DFT results

Compound; Case; Theory; Remark; Calculated shift in bandgap energy from the undoped to the doped crystal (host-like band edges) [eV]
InAs (space group F-43m) doped with 5.6×10²⁰ cm⁻³ Bi occupying 3.12% of the As sublattice; periodically arranged neutral impurities, cell dimensions from r2SCAN+rVV10 for the undoped crystal, no spin-orbit interaction; LAK on r2SCAN geometries; the same calculation in HSE06 missed its lab check; -0.062
Sb-doped 4H-SiC (P6₃mc, 0.781% of Si sites substituted, 3.8×10²⁰ cm⁻³); ordered neutral h-site dopants, 4 C neighbors, undoped-host lattice (r2SCAN), site sym. 3m, w/o SOC; TASK on r2SCAN geometries; "the same calculation in HSE06 missed its lab check; another form is close in energy, and other methods may prefer it"; -0.031
SiGe:Bi (F-43m, [Bi] = 1.5×10²¹ cm⁻³, 6.25% of the Si sublattice); neutral dopants arranged periodically in an ordered alloy, fixed undoped r2SCAN cell, without spin-orbit interaction; TASK on r2SCAN geometries; the same calculation in HSE06 missed its lab check; -0.140
hexagonal SiC (4H, P6₃mc) with 1.0×10²¹ Ga atoms/cm³ occupying 2.08% of the Si positions; ordered neutral h-site dopants, 4 C neighbors, undoped-host lattice (r2SCAN), site sym. 3m, w/o SOC; TASK on r2SCAN geometries; "the same calculation in HSE06 missed its lab check; another form is close in energy, and other methods may prefer it"; -0.011